ωB97X-D3(BJ) run on the reactant complex of the gas-phase ligand exchange TaF5 + Ga(CH3)3 → Ta(CH3)F4 + Ga(CH3)2F, singlet finished: Ta-F bond length (bond that breaks during the reaction) = 1.89 Å, MBO(Ta–F) for the bond broken during the reaction = 1.01, Ga-C bond length (bond that breaks during the reaction) = 2.01 Å, MBO(Ga–C) for the bond broken during the reaction = 0.86, r(Ta–C) for the bond made in the reaction = 2.63 Å, Mayer bond index of the Ta-C bond that the reaction creates = 0.34
ωB97X-D3(BJ) run on the gas-phase protolysis TaF5 + HBr → TaBrF4 + HF finished: length of the reacting Ta–F bond in the first reactant = 1.85 Å, Ta–F Mayer bond order in the first reactant (reacting bond) = 1.07, Ta partial charge in the first reactant (Hirshfeld scheme) = 1.04 e, internuclear distance of the reacting H–Br bond in the second reactant = 1.42 Å, Mayer bond order of the second reactant's reacting hydrogen–bromine bond = 0.99